amorphous In-Ga-O with In:Ga = 2:1, O atom (bonded to 2 In and 1 Ga; 3.17 Å from the defect) at an O vacancy holding one H (charge -1; as H on metal; the missing O was bonded to 1 In and 2 Ga; nearest metals Ga at 1.7 Å, Ga at 1.9 Å, In at 1.9 Å, In at 3.2 Å and In at 3.3 Å) by r2SCAN meta-GGA (remark: not checked against measurements; a learned potential made the glass; it may ionize in a larger cell; metals trap two of the electrons, and in HSE06 such forms are almost never as stable as charge +1; without the cell's charged background, about 0.2 eV higher per unit of positive charge; with the core hole its sign may differ) → initial-state O 1s core-level shift (CLS) from the mean O binding energy in the defect-free film -0.14 eV, O 1s binding energy shift in the initial-state approximation, relative to the same atom without the defect -0.34 eV
bare InP (110) substrate, surface In atom (bonded to 3 P, and to As of the adsorbate; 0.5 Å below the adsorbate-free surface's top heavy atom) beside intact adsorbed AsH3, adsorbate coverage of 0.68 per nm² by r²SCAN ΔSCF on r²SCAN+rVV10 geometries (remark: its lab check passed, but had no case like this) → In 3d5/2 core-level shift with respect to the substrate line 0.15 eV, In 3d5/2 initial-state shift vs. the substrate line -0.02 eV, final-state contribution to the In 3d5/2 core-level shift relative to the substrate peak 0.17 eV
the aqueous half-reaction [TiF6]²⁻ + e⁻ ⇌ [TiF6]³⁻ by ωB97M-V/C-PCM//B3LYP-D4 with no outer waters and a literature proton hydration energy (remark: the same calculation in ωB97M-V/SMD missed its lab check) → standard reduction potential E° versus the standard hydrogen electrode -1.53 V
SiO$_2$ on Si$_{0.5}$Ge$_{0.5}$(001) coherently strained to Si, Si dangling bond (backed by two Si and one Ge, a model of the Pb1 centre) near the interface, 1.0 Å into the Si0.5Ge0.5 from interface 1, total charge 0, reaction: Si• + NH3 → Si-NH2 + H by RPBE + transition-state theory with a kT/h prefactor (remark: one path at one site in one model; the bonds that change differ from those named; the released atom ends up bonded, not free; not checked against measurements) → log10(k$_f$/s⁻¹) with zero-point energy correction at 125 °C -4.8, log10(k$_f$/s⁻¹) with zero-point energy correction at 400 °C 2.7
PtF$_6$ adsorbate on the Si-terminated (011) surface of PtSi (axis setting b < a < c) precovered with 17.7 Pt atoms per nm², surface cell area 1.58 nm² by optB88-vdW//rev-vdW-DF2 (remark: the same calculation in rev-vdW-DF2 missed its lab check on clean surfaces) → adsorption energy (negative values indicate binding) -4.04 eV
surface-bound Al(CH$_3$CH(CH$_2$)CH$_3$)3 on RuAl(100) with aluminum termination by detailed balance with unit sticking on optB88-vdW//rev-vdW-DF2 (remark: the same calculation in rev-vdW-DF2 missed its lab check on binding energies) → base-10 logarithm of the desorption rate constant in s⁻¹ at 200 °C 0.9, base-10 logarithm of the desorption rate constant in s⁻¹ at 300 °C 4.1, base-10 logarithm of the desorption rate constant in s⁻¹ at 400 °C 6.3
zinc-blende gallium arsenide [F-43m], C-Ga pair (C$_\text{As}$–Ga$_\text{As}$), charge +1, Cs symmetry, local vibrational mode: the 2nd highest of 3 by r2SCAN meta-GGA (remark: the structure may be metastable in r2SCAN; the ground state's spin is unsure) → kinetic energy distribution (KED) fraction for the C atom in the defect 0.94, kinetic energy fraction of the mode localized on the larger contributor of the 2 Ga neighbors at 2.05 Å from the defect C 0.03, mode KE fraction on one Ga at 2.05 Å from defect C (lower of 2 values) 0.03, angle of the mode eigenvector to a ⟨110⟩ axis at the defect's carbon atom 1 °
rutile SnO2 [P42/mnm], In on Sn's site next to N on O's site, charge +4, C1 symmetry, atom: the defect's N, with 2 O as neighbours by r2SCAN meta-GGA → highest local vibrational mode (LVM) frequency with only this atom allowed to move 987 cm-1, second-highest vibrational wavenumber from the single-atom partial Hessian (all other atoms frozen) 939 cm-1, Einstein-oscillator wavenumber ν̃_E for one atom vibrating along its axis of smallest force constant in an otherwise rigid lattice 336 cm-1
single Mo atom adsorbed on Ag(111) at a biaxial strain of −3% by DFT (PBEsol) (remark: not checked against measurements) → ΔE$_{hop}$, easy direction 0.025 eV
one substitutional niobium atom on the molybdenum sublattice 4.6 Å beneath the Mo/Si-terminated (110) facet of tetragonal-phase MoSi$_2$ by RPBE on rescaled rev-vdW-DF2 geometries (remark: the same calculation in rev-vdW-DF2 missed its lab check on pure metals) → E$_{sub}$ (Nb replacing Mo, solid Nb and Mo as references) 0.20 eV
gaseous Ni(O2CH)2, name: bis(formato)nickel by CCSD(T)//ωB97X-D3(BJ) (remark: not checked against measurements) → vertical photodetachment energy of the anion 2.42 eV
bare zinc-blende ZnS(110), Cl atom (in Cl3Si; bonded to Si, and to Zn of the surface) of reacted SiCl4 (split into Cl3Si (on S and Zn) and Cl (on Zn)), adsorbate coverage of 0.82 per nm² by r²SCAN ΔSCF on r²SCAN+rVV10 geometries (remark: not checked against measurements; other products may be lower) → Cl 2p3/2 BE shift (reference: Cl attached to Si in SiCl$_4$ vapor) -1.47 eV, initial-state contribution to the Cl 2p3/2 core-level shift relative to Cl bonded to Si in gas-phase SiCl$_4$ 0.29 eV, screening contribution to the Cl 2p3/2 binding energy shift with respect to Cl bound to Si in gaseous SiCl$_4$ -1.76 eV
•N≡Ga3 dangling bond with an added H, near the interface of Si$_3$N$_4$ on polar-face GaN, depth 1.1 Å in the GaN, N-polar (000-1) face against Si$_3$N$_4$, interface 2 by r2SCAN meta-GGA (remark: one site in one model; a lower structure may be missing; not checked against measurements) → detachment energy of hydrogen as a free atom, with the charge state staying at 0 4.83 eV, binding energy relative to an isolated H atom (positive if bound) with the Fermi level at the valence band maximum of GaN 4.83 eV, E$_{bind}$(H) (isolated-atom reference, exothermic positive, E$_F$ at midgap of GaN) 4.51 eV, energy cost of removing the bound H as a free atom with E$_F$ at the conduction band edge of GaN 3.33 eV
clean Al(111) single-crystal surface, ordered monolayer of the carboxylic acid C13H26O2 (R-COOH → RCOO* + ½ H2, R = dodecyl), grafting density 4.15 molecules/nm², 2 per simulation cell by optB88-vdW on rev-vdW-DF2 geometries (remark: not checked against measurements; noisy by about 0.05 eV) → φ (uncoated substrate) 4.21 eV
gaseous CoOI2, name: diiodooxocobalt by binary-encounter-Bethe (BEB) theory on G0W0 levels//ωB97X-D3(BJ) (remark: not checked against measurements; a ground state's spin is unsure) → maximum total ionisation cross section by electron impact 14.6 Å², electron energy at which the ionization cross section peaks 71 eV
Si(100)-(2×1), with one H on each dimer atom, loss peak (mostly the Si-H stretch of SiH bonded to three Si) in the infrared difference spectrum (after less before, reacting groups only, field normal to the surface, 20 cm-1 line width) of the step Si-H* + CoCp2 → Si-C5H5* + CoH(C5H5), 1.2 nm² cell by r²SCAN+rVV10 (remark: the product may have lower forms) → harmonic vibrational frequency 2158 cm-1